Q: What does HISS give for an O dangling bond (backed by one Si) with added H near the interface of amorphous SiO2 on monolayer MoS2 (in the amorphous SiO2, 0.7 Å away from interface 2) (remark: one site in one model; includes a wider rearrangement of the stack; a lower structure may be missing; the same calculation in HSE06 missed its lab check)?
A: The binding energy (positive if bound) relative to a free H atom (Fermi level at mid-gap of monolayer MoS2) is 4.88 eV and the binding energy (positive if bound) relative to a free H atom (Fermi level at the CBM of monolayer MoS2) is 3.80 eV.

Task: estimate the r2SCAN result for a Te dopant on an O site in baddeleyite (ZrO2) (charge state +2, at the O site coordinated by 3 Zr at 2.05–2.16 Å) (remark: such values missed their lab check).
Answer: initial-state O 1s binding-energy shift from the perfect crystal (one atom 2.4 Å from the defect's centre) 1.16 eV, initial-state O 1s binding-energy shift from the perfect crystal (one atom 2.5 Å from the defect's centre) 1.02 eV, initial-state O 1s binding-energy shift from the perfect crystal (one atom 2.7 Å from the defect's centre) 0.64 eV, initial-state O 1s binding-energy shift from the perfect crystal (mean over 2 atoms 2.8 Å from the defect's centre) 0.53 eV, initial-state O 1s binding-energy shift from the perfect crystal (one atom 2.9 Å from the defect's centre, the lower in value of 2 sorts there) 0.09 eV and initial-state O 1s binding-energy shift from the perfect crystal (one atom 2.9 Å from the defect's centre, the higher in value of 2 sorts there) 0.40 eV

Q: What does r2SCAN give for a Cr dopant on a Ti site in TiTaN2 (I4_1/amd, No. 141) (chemically ordered alloy) (remark: not checked against measurements)?
A: The solution energy (against bulk Cr and bulk Ti) is 2.40 eV.

Q: What does ωB97X-D3(BJ) give for the gas-phase ligand exchange TaH2Br3 + AlH3 → TaH3Br2 + AlH2Br?
A: The Ta-H distance (new bond in the first product) is 1.74 Å, the Ta-H Mayer bond order (new bond in the first product) is 0.97, the Hirshfeld charge on the Ta in the first product is 0.46 e, the Al-Br distance (new bond in the second product) is 2.25 Å, the Al-Br Mayer bond order (new bond in the second product) is 1.18 and the Hirshfeld charge on the Al in the second product is 0.49 e.